First-principles data

HSE06@PBE gives the neutral Vac_S defect in Zn₂SSe (space group P4̄m2) (32-atom supercell) a computed widest gap near the Fermi level of 2.476 eV and a computed gap between filled and empty levels of 2.476 eV. PBEsol0 predicts that Ga₃As₂Sb (space group Cm) has a computed widest gap near the Fermi level of 1.276 eV and a computed gap between filled and empty levels of 1.276 eV. HSE06 predicts that a neutral Zr interstitial in HfZr2TiO8 (space group I-4) (24-atom cell) has a computed widest gap near the Fermi level of 2.942 eV and a computed gap between filled and empty levels of 0.647 eV. PBEsol gives Ni substituting for Ti (site 1 of 2) in BaSr2Ti3O9 (space group P-3m1) (16.7% Ni) a computed widest gap near the Fermi level of 0.944 eV and a computed gap between filled and empty levels of 0.861 eV. PBE gives the S_N defect (3-fold site) in Al₂InN₃ (aluminum indium nitride) (space group Cmc2₁) (site fraction 1/18) a computed widest gap near the Fermi level of 1.970 eV and a computed gap between filled and empty levels of 0.000 eV. HSEsol gives the neutral Vac_In defect in ScInN₂ (scandium indium nitride) (space group P3m1) (-2% biaxial strain in the (0001) plane, 36-atom supercell) a computed widest gap near the Fermi level of 0.695 eV, a computed gap between filled and empty levels of 0.672 eV, a net spin moment of the cell of 3 μB and a largest spin moment on one atom of 0.641 μB. PBEsol predicts that a neutral Al-on-Cu antisite in Cu2InAlO4 (space group P-3m1) (32-atom cell) has a computed widest gap near the Fermi level of 0.387 eV and a computed gap between filled and empty levels of 0.367 eV. LDA predicts that CsRbNaScF₆ (space group F4̄3m) has a computed widest gap near the Fermi level of 6.976 eV and a computed gap between filled and empty levels of 6.976 eV. PBEsol gives yttrium oxychloride (space group P4/nmm) (with -1.5% equibiaxial strain applied parallel to (001)) a computed widest gap near the Fermi level of 4.752 eV and a computed gap between filled and empty levels of 4.752 eV. HSE06 gives the Mg_In defect in K₂NaInP₂ (potassium sodium indium phosphide) (space group C2/c) (site fraction 1/4) a computed widest gap near the Fermi level of 1.595 eV, a computed gap between filled and empty levels of 0.000 eV, a net spin moment of the cell of 1 μB and a largest spin moment on one atom of 0.079 μB. r2SCAN0 predicts that Ge₃Si (space group P3m1) has a computed widest gap near the Fermi level of 1.547 eV and a computed gap between filled and empty levels of 1.547 eV. PBE predicts that the Sr_Lu defect in M-type lutetium tantalate (site fraction 1/4) has a computed widest gap near the Fermi level of 4.170 eV and a computed gap between filled and empty levels of 0.000 eV. LDA predicts that the neutral Vac_Ge defect in SnGeO₄ (space group Pmn2₁) (24-atom supercell) has a computed widest gap near the Fermi level of 1.043 eV and a computed gap between filled and empty levels of 0.000 eV. PBEsol gives a neutral Pt-on-Sn antisite in half-Heusler TiPtSn (space group F-43m) (24-atom cell) a computed widest gap near the Fermi level of 0.319 eV and a computed gap between filled and empty levels of 0.000 eV. HSEsol predicts that pyrochlore indium germanate has a computed widest gap near the Fermi level of 3.001 eV and a computed gap between filled and empty levels of 3.001 eV. Experimentally, In2Ge2O7 (C2/m) has a band gap of 4.43 eV. PBEsol gives the neutral Hᵢ defect in AlVC₂ (aluminum vanadium carbide) (space group R3m) (28-atom supercell) a computed widest gap near the Fermi level of 0.923 eV and a computed gap between filled and empty levels of 0.000 eV.